Mg2Y3In (space group P4/mmm), (110) surface, 10.6 Å film by GGA-PBEsol → E_vac − EF 3.75 eV
SnKCsF6 (space group P3m1) by LDA (remark: doubtful: the cell and its end members may not have kept one structure) → formation energy referenced to the P-3m1 phases of K2SnF6 and Cs2SnF6 20.50 meV/atom
AuSn5Sb4 (space group I4/mmm), neutral Sn-on-Sb antisite (site 1 of 2), 30-atom cell by r²SCAN → mean radial displacement of the defect's first coordination shell (positive outward) 0.000 angstrom, largest atomic shift in the host crystal 0.032 angstrom
(100) Sc5AsSe4 surface (space group Immm), 5.7-Å-thick slab by GGA-PBEsol → average nearest-neighbour interatomic distance 2.625 angstrom, vertical distance between the film's topmost and bottommost nuclei 4.142 angstrom, shortest interatomic contact 2.536 angstrom